## Zn4In (Cmcm), (111) surface
r2SCAN results
E_vac − E_F: 4.1 eV

## Th₂MnN₃(103) surface (Immm)
r2SCAN+rVV10 results
E_vac − E_F: 3.1 eV